We ran r²SCAN on a Zn atom (bonded to 4 O at 1.91 to 2.03 Å) in reduced-density amorphous InGaZnO$_{4}$ (ρ = 5.24 g cm⁻³) (defect-free, melt-quenched sample 2) (remark: such values missed their lab check; a learned potential made the glass) and found that its quadrupole coupling C_Q of ⁶⁷Zn is 19.9 MHz and its field-gradient asymmetry η is 0.09.